DFT results

At the DFT-PBEsol level, HfZrN2 in P-6m2 (+1.6% biaxial strain in the (0001) plane) shows a calculated bandgap of 0.0 eV.